DFT results

CdZn₅S₃Se₃ (P3m1, #156), +2.25% [1-100]/[11-20] shear strain
functional: optB88-vdW
calculated band-gap energy: 0.97 eV

NaSrIn₃P₄ (P-43m, #215), +3% biaxial strain in (001), no Poisson relaxation
functional: hybrid DFT (HSE06)
calculated band-gap energy: 0.64 eV